Computed values

Formula	Space group	Case	Theory	Remark	Axial component b of the ¹⁸¹Ta hyperfine tensor (A∥ = A_iso + 2b) [MHz]
monoclinic ZrO2	P21/c	Ta on Zr's site, charge 0, spin 1/2, about C1 symmetry, nucleus: Ta with 7 O at 2.01 to 2.23 Å, part of the defect and with the most spin	DD-PBE0 on HSE06 geometries	transition-metal guests' couplings missed their lab check; the orbital term is left out, and may be large; the isotropic part lacks core polarization	77.3